Simulation summary

* the gas-phase dissociative electron attachment e⁻ + AlCl3(PH3) → AlCl3⁻ + PH3: B2GP-PLYP-D3(BJ)//ωB97X-D3(BJ) (remark: not checked against measurements) thermochemical onset at 0 K -0.47 eV
* CH3N(CH2)CHC(CH2)O adsorbed on Ni-terminated δ-Ni2Si(100) (axes b < a < c): rev-vdW-DF2 d_min(C–Ni), adsorbate C to surface Ni 2.00 angstrom, d_min(O–Si), adsorbate O to surface Si 1.76 angstrom, d(C–C) in the adsorbate 1.42 angstrom, C-O bond length of the adsorbed species 1.39 angstrom, maximum C-N bond length within the adsorbate 1.46 angstrom
* dissociation of adsorbed PH into adsorbed H and P on Si-terminated CoSi2(111): harmonic transition-state theory on rev-vdW-DF2 (remark: this method missed its lab check on barriers) log₁₀ of the forward rate constant k_f (s⁻¹) at 200 °C 7.2, log₁₀ of the forward rate constant k_f (s⁻¹) at 300 °C 8.3, log₁₀ of the forward rate constant k_f (s⁻¹) at 400 °C 9.0, 300 °C reverse rate constant per site at unit coverages, log10(k/s⁻¹) 7.5
* amorphous 1:3:6 indium-gallium-zinc oxide, Zn atom (neighbours O at 1.92, 1.95 and 2.00 Å; nearest metal Zn at 2.93 Å; 1.85 Å from the defect) at an O vacancy (charge +1; the missing O was bonded to 1 Ga and 3 Zn; nearest metals Ga at 1.8 Å, Zn at 1.9 Å, Zn at 2.1 Å, Zn at 2.6 Å and Zn at 3.3 Å): DFT-r2SCAN (remark: not checked against measurements; a learned potential made the glass; the isotropic part lacks core polarization; this form is never the stable one in HSE06) ⁶⁷Zn isotropic hf coupling 136 MHz, smallest-magnitude principal value of the ⁶⁷Zn hyperfine tensor 127 MHz, principal ⁶⁷Zn hyperfine coupling constant of intermediate magnitude 130 MHz, ⁶⁷Zn hyperfine principal value (largest in magnitude) 151 MHz
* β-Si3N4 (space group P63/m), P on Si's site next to a vacancy of N, in its lowest form at each charge: DFT-HSE06 (remark: not checked against measurements) algebraically smallest eigenvalue of P_ij, the elastic dipole tensor, in the 0 charge state (positive if the crystal expands) -17.6 eV, intermediate eigenvalue of the elastic dipole tensor in charge state 0 (positive for lattice expansion) -8.1 eV, largest principal value of the elastic dipole tensor in charge state 0 (positive for lattice expansion) 8.4 eV
* the reaction Rh(cod)Cp(g) + 1/9 (CH3)3CNH2(g) → Rh(s) + 5/6 cod(g) + 7/6 CpH(g) + 5/18 CH3CCH(g) + 1/9 HCN(g), cod: 1,5-cyclooctadiene: r2SCAN+rVV10//rev-vdW-DF2 (remark: this method missed its lab check, putting depositions too far uphill) reaction energy without zero-point or thermal corrections 1.50 eV, reaction free energy ΔG(T = 200 °C, p_i = 1 bar for each gas) 0.23 eV, reaction free energy ΔG(T = 300 °C, p_i = 1 bar for each gas) -0.01 eV, reaction free energy ΔG(T = 400 °C, p_i = 1 bar for each gas) -0.25 eV
* Si-alloyed polar Pca2₁ ZrO2 with Si on 6.25% of cation sites, lattice-matched to the polar phase's (001) plane under 0% biaxial strain, own minimum-energy orientation, cation disorder from a single Zr30Si2O64 SQS: r2SCAN+rVV10 average AIM (Bader) charge of Si 3.30 e, average AIM (Bader) charge of Zr 2.69 e, average AIM (Bader) charge of O -1.36 e
* clean (110) surface of tungsten, reaction SiMe2(NMe2)2 → C6H17N2Si* + H* (by C-H scission; SiMe2(NMe2)2 = bis(dimethylamino)dimethylsilane), in-plane cell area 1.13 nm², pressure of the gas 10 Pa: transition-state theory on rev-vdW-DF2//r2SCAN+rVV10 (remark: this method missed its lab check on sticking probabilities; assumes that the H is carried off; with estimated vibrations) log₁₀ of the net reaction rate per surface site (s⁻¹) at 150 °C, side reactions ignored 4.3, log₁₀ of the net reaction rate per surface site (s⁻¹) at 250 °C, side reactions ignored 4.3, log₁₀ of the net reaction rate per surface site (s⁻¹) at 350 °C, side reactions ignored 4.2, log₁₀ of the net reaction rate per surface site (s⁻¹) at 450 °C, side reactions ignored 4.2
* uncovered Ru(0001) surface, reaction Me* + H* → CH4 (ligand's removal by adsorbed hydrogen; following CH4 → Me* + H*), surface supercell of 1.01 nm²: r2SCAN+rVV10 (remark: not checked against measurements) reaction energy with products at infinite separation 0.73 eV, reaction energy to the adsorbed products, before desorption 0.54 eV, desorption energy of the gas-phase product 0.19 eV
* free-standing (101) slab of tetragonal (P42/nmc) ZrO2 with 2 cation layers, Miller indices refer to a 3.6 × 3.6 × 5.2 Å cell, 4 O per 45 Å² cell on each surface replaced by 2 F each: one-shot HSE06 on r2SCAN+rVV10 orbitals and geometries (remark: not checked against measurements) bulk energy difference ΔE, parent phase minus monoclinic (P21/c) phase 96.6 meV per cation
* amorphous In-Ga-Zn oxide (In:Ga:Zn = 3:2:1), In atom (with a share of the trapped electrons; neighbours O at 2.16, 2.21 and 2.46 Å; nearest metal Ga at 3.00 Å; 1.43 Å from the defect) at an O vacancy (charge 0; the missing O was bonded to 3 In and 1 Ga; nearest metals In at 1.4 Å, Ga at 2.1 Å, In at 2.3 Å, In at 2.6 Å and Zn at 3.3 Å): DFT-r2SCAN (remark: such values missed their lab check, which had only other elements; a learned potential made the glass; it may ionize in a larger cell; the sign means little, as η is near 1) ¹¹⁵In NQCC (C_Q) 273 MHz, asymmetry parameter η of the electric field gradient tensor 0.94
* isolated C⁰–Kr⁰ atom pair, vs. E_cm, classical scattering on the repulsive part of V(r), lowest state found: scalar-relativistic ωB97M-V (remark: not checked against measurements) momentum transfer cross-section σ_mt at a collision energy of 100 eV 2.58 Å², momentum transfer cross-section σ_mt at a collision energy of 300 eV 1.43 Å², momentum transfer cross-section σ_mt at a collision energy of 1000 eV 0.632 Å², momentum transfer cross-section σ_mt at a collision energy of 3000 eV 0.267 Å²
* one Al atom on a free-standing 1H-WS2 sheet with an O impurity on one S site of the upper surface: r2SCAN+rVV10 (remark: this method missed its lab check) binding strength at the deepest site, measured from the isolated atom (positive if bound) 1.74 eV, energy of the transition state for crossing the sheet, with the free atom as zero 3.03 eV, most favorable site energy measured from bulk aluminum 2.00 eV, energy change on moving one Al atom from the bulk to the transition state for crossing the sheet 6.76 eV, energy relative to an adatom on the pristine sheet at its deepest site -0.65 eV, energy difference between the penetration transition state and an adatom on the pristine sheet, positive if the transition state is higher 4.11 eV
* the gas-phase reaction Al(Me-amd)(CH3)2 → Al(CH3)3 + CH3NCNCH3, Me-amd: N,N'-dimethylacetamidinate: ωB97M-V//PBE0-D3(BJ) (remark: this method missed its lab check on main-group barriers; the saddle lies below the separated products; a bond opens before this saddle, over an unknown barrier) one-step enthalpy of activation, 298 K 254.3 kJ mol⁻¹
* oxygen vacancy in low-density amorphous InGaZnO4 (5.53 g/cm³), average of all samples: DFT-HSE06 (remark: a learned potential made the glass; not checked against measurements; the RPA puts such levels lower in energy) trap depth below E_C of the (+2/0) level, with the energetically preferred site taken for each charge 0.02 eV
* alpha-Al2O3 (space group R-3c), P_{O}, total magnetic moment 0 μB for q = +3 and 1 μB for q = +2, metastable configuration at q = +3: DFT-r2SCAN (remark: it has rearranged away from the named sites; one charge is never the lowest (negative U); such barriers missed their lab check, and real ones can be far lower) classical activation energy for electron capture at charge +3, from the CC diagram 1.27 eV, nonradiative electron capture barrier in the Marcus approximation, charge state +3 before capture 0.67 eV, classical hole capture barrier at charge +2 from the configuration coordinate diagram 0.00 eV, Marcus-theory energy barrier to hole capture, initial charge +2 0.00 eV
* bare Ge(100), with buckled dimers (p(2×2)), etch step XeF2(g) → 2 F (each on 1 Ge) + Xe (near the surface, with no covalent bond to it) (XeF2 breaking its Xe-F bond), 1.28 nm² cell: r2SCAN+rVV10 zero-point energy correction to the reaction energy relative to the separated reactants 0.02 eV
* H-covered InP(110) at a coverage of 16.3 H atoms/nm², starting from the clean surface, reaction 1/2 H2(g) → H(surface), cell area 1.47 nm²: RPBE//r2SCAN+rVV10 (remark: r2SCAN+rVV10 missed its lab check on metals; a rebuilt layer, which a real surface needn't reach) mean energy change of the reaction on going from zero to this coverage 0.08 eV, mean energy change of the reaction on going from 12.2 nm⁻² to this coverage 0.12 eV
* amorphous 1:4:1 indium-gallium-zinc oxide, H atom (neighbours Ga at 1.65 Å (which has 3 O), Ga at 1.88 Å (3 O); nearest O at 2.63 and 2.76 Å) at an O vacancy holding one H (charge 0; as H on metal; the missing O was bonded to 2 Ga and 1 Zn; nearest metals Ga at 1.7 Å, Ga at 2.0 Å, Zn at 2.2 Å, Ga at 3.3 Å and Ga at 3.3 Å): LAK on r2SCAN geometries (remark: not checked against measurements; a learned potential made the glass; it may ionize in a larger cell; this form is never the stable one in HSE06) one-third of the trace of the ¹H hyperfine tensor 75 MHz, principal value of A(¹H) with the smallest magnitude 62.0 MHz, ¹H A-tensor principal value (middle by absolute value) 64.0 MHz, principal ¹H hyperfine coupling constant of greatest magnitude 100 MHz
* cubic In2O3, V_{In}, charge +2, spin 3/2, on the In site with 6 O at a mean 2.19 Å, about C2 symmetry, nucleus: O with 1 O at 1.31 Å and 1 In at 2.47 Å, 3.51 Å from the atom with the most spin, mean of 2 alike: DD-PBE0 on HSE06 geometries (remark: a lower, rearranged state exists; the state is in doubt; the ground state is unsure) isotropic ¹⁷O HFCC -15.2 MHz, ¹⁷O dipolar hyperfine coupling T (A∥ = a_iso + 2T) -27.9 MHz, atomic spin population (Voronoi partitioning) 0.479 electrons
* SiCl3OH* → SiCl3* + OH* on Si-terminated Mo5Si3(110): RPBE//rev-vdW-DF2 (remark: the saddle is mainly another motion than the bond's breaking) E_a,app (from the gas-phase reactant) 1.01 eV
* isolated Mn atom on substrate-free 1H-WS2 single layer with a through-thickness S divacancy, one S atom missing from each face at the same lateral site: rev-vdW-DF2 on r2SCAN+rVV10 geometries (remark: not checked against measurements; assumes that the spin changes freely) activation energy for penetration of the sheet from the site where it lands 3.40 eV
* pseudomorphic Nb on V(100): RPBE (remark: the same calculation in r2SCAN+rVV10 missed its lab check on wetting; the slab's magnetism may be an artefact) incremental formation energy per atom of layer 1 vs. unstrained bulk metal (negative values indicate wetting) -0.07 eV, formation energy per atom of monolayer 2 relative to the unstrained bulk metal 0.41 eV, formation energy per atom of monolayer 3 relative to the unstrained bulk metal 0.17 eV, first-monolayer wetting energy per unit area relative to the bulk metal (negative = wetting) -0.13 J/m², energy released per atom on forming the first monolayer from free gas-phase atoms (positive if exothermic) 6.46 eV, overlayer-to-subsurface energy difference per atom, E_sub − E_surf, for the first ML capped by one substrate layer 0.52 eV
* 4H-SiC, V_{C}-As_{Si} pair, hh configuration (C at an h site, Si at an h site), magnetic moment 1 μB in charge state +2 and 0 μB in charge state +1: DD-r2SCAN + one-dimensional multiphonon theory with HSE06 coupling (remark: other routes probably dominate; depends on where the coupling is taken; such values missed their lab check badly, and real capture can be far faster) direct nonradiative multiphonon hole capture cross section at T = 300 K, initial charge state +1 3e-21 cm²